Calculated properties

gaseous AsOI, name: iodooxoarsenic by binary-encounter-Bethe (BEB) theory on G0W0 levels//ωB97X-D3(BJ) (remark: not checked against measurements) => 100 eV total electron ionisation (EI) cross-section 9.83 Å², 200 eV total electron ionisation (EI) cross-section 7.48 Å², 500 eV total electron ionisation (EI) cross-section 4.26 Å², 1000 eV total electron ionisation (EI) cross-section 2.54 Å²
gaseous MoO2Cl2(py), name: dichlorodioxo(pyridine)molybdenum by binary-encounter-Bethe (BEB) theory on G0W0 levels//ωB97X-D3(BJ) (remark: not checked against measurements) => 100 eV total electron ionisation (EI) cross-section 26.6 Å², 200 eV total electron ionisation (EI) cross-section 21.5 Å², 500 eV total electron ionisation (EI) cross-section 12.8 Å², 1000 eV total electron ionisation (EI) cross-section 7.78 Å²
gaseous NbF5(NHMe2), name: (dimethylamine)pentafluoroniobium by binary-encounter-Bethe (BEB) theory on Hartree-Fock orbitals with an ωB97M-V threshold (remark: not checked against measurements) => 100 eV total electron ionisation (EI) cross-section 14.6 Å², 200 eV total electron ionisation (EI) cross-section 13.1 Å², 500 eV total electron ionisation (EI) cross-section 8.50 Å², 1000 eV total electron ionisation (EI) cross-section 5.37 Å²
gaseous P(O)H, name: hydridooxophosphorus by binary-encounter-Bethe (BEB) theory on G0W0 levels//ωB97X-D3(BJ) (remark: not checked against measurements) => 100 eV total electron ionisation (EI) cross-section 5.07 Å², 200 eV total electron ionisation (EI) cross-section 4.08 Å², 500 eV total electron ionisation (EI) cross-section 2.42 Å², 1000 eV total electron ionisation (EI) cross-section 1.47 Å²
gaseous TiOBr2, name: dibromooxotitanium by binary-encounter-Bethe (BEB) theory on G0W0 levels//ωB97X-D3(BJ) (remark: not checked against measurements) => 100 eV total electron ionisation (EI) cross-section 12.6 Å², 200 eV total electron ionisation (EI) cross-section 9.86 Å², 500 eV total electron ionisation (EI) cross-section 5.76 Å², 1000 eV total electron ionisation (EI) cross-section 3.49 Å²
gaseous ScCl3, name: scandium trichloride by binary-encounter-Bethe (BEB) theory on G0W0 levels//ωB97X-D3(BJ) (remark: not checked against measurements) => 100 eV total electron ionisation (EI) cross-section 13.0 Å², 200 eV total electron ionisation (EI) cross-section 10.1 Å², 500 eV total electron ionisation (EI) cross-section 5.80 Å², 1000 eV total electron ionisation (EI) cross-section 3.48 Å²
gaseous GaCl3(NHMe2), name: trichloro(dimethylamine)gallium by binary-encounter-Bethe (BEB) theory on G0W0 levels//ωB97X-D3(BJ) (remark: not checked against measurements) => 100 eV total electron ionisation (EI) cross-section 20.3 Å², 200 eV total electron ionisation (EI) cross-section 16.2 Å², 500 eV total electron ionisation (EI) cross-section 9.71 Å², 1000 eV total electron ionisation (EI) cross-section 5.97 Å²
gaseous tBuBr, name: tert-butyl bromide by binary-encounter-Bethe (BEB) theory on G0W0 levels//ωB97X-D3(BJ) (remark: not checked against measurements) => 100 eV total electron ionisation (EI) cross-section 15.3 Å², 200 eV total electron ionisation (EI) cross-section 11.8 Å², 500 eV total electron ionisation (EI) cross-section 6.78 Å², 1000 eV total electron ionisation (EI) cross-section 4.07 Å²